When Ag3PS4 (space group Pmn21) is calculated with derived from a search for surface states (r2SCAN) (remark: may differ on a face or cut of like energy), the surface-to-bulk band gap ratio (semilocal DFT) is 99 %.
We ran derived from a search for surface states (r2SCAN) on rhombohedral La$_{4}$Ba$_{3}$O$_{9}$ (space group R3) (remark: may differ on a face or cut of like energy; a learned potential puts a cut that couldn't be used 0.19 J/m² lower) and found that its surface-to-bulk band gap ratio (semilocal DFT) is 69 %.
When monoclinic CdCu$_{2}$SiSe$_{2}$S$_{2}$ (space group C2) is calculated with derived from a search for surface states (r2SCAN), the surface-to-bulk band gap ratio (semilocal DFT) is 100 %.
We ran derived from a search for surface states (r2SCAN) on sillenite-type Bi$_{12}$SiO$_{20}$ (remark: may differ on a face or cut of like energy) and found that its surface-to-bulk band gap ratio (semilocal DFT) is 96 %.
We ran derived from a search for surface states (r2SCAN) on cubic Ca$_{2}$SiO$_{4}$ (space group Fd$\bar{3}$m) and found that its surface-to-bulk band gap ratio (semilocal DFT) is 95 %.
We ran derived from a search for surface states (r2SCAN) on tetragonal rutile SnO$_{2}$ (remark: may differ on a face or cut of like energy) and found that its surface-to-bulk band gap ratio (semilocal DFT) is 70 %.
We ran derived from a search for surface states (r2SCAN) on rhombohedral CaSnB$_{2}$O$_{6}$ (space group R$\bar{3}$) (remark: may differ on a face or cut of like energy) and found that its surface-to-bulk band gap ratio (semilocal DFT) is 88 %.
When rhombohedral Cd$_{5}$SeS$_{4}$ (space group R3m) is calculated with derived from a search for surface states (r2SCAN), the surface-to-bulk band gap ratio (semilocal DFT) is 100 %.
When cubic La$_{2}$SrO$_{4}$ (space group Fd$\bar{3}$m) is calculated with derived from a search for surface states (r2SCAN), the surface-to-bulk band gap ratio (semilocal DFT) is 76 %.
When monoclinic Bi$_{15}$YO$_{24}$ (space group Pm) is calculated with derived from a search for surface states (r2SCAN) (remark: may differ on a face or cut of like energy; a learned potential puts a cut that couldn't be used 0.12 J/m² lower; the crystal distorts in a learned potential), the surface-to-bulk band gap ratio (semilocal DFT) is 93 %.
We ran derived from a search for surface states (r2SCAN+rVV10) on tetragonal Hg$_{2}$Ca$_{3}$Se$_{5}$ (space group I$\bar{4}$m2) and found that its surface-to-bulk band gap ratio (semilocal DFT) is 100 %.
We ran derived from a search for surface states (r2SCAN) on perovskite TiCaO$_{3}$ (space group Pnma) (remark: may differ on a face or cut of like energy) and found that its surface-to-bulk band gap ratio (semilocal DFT) is 91 %.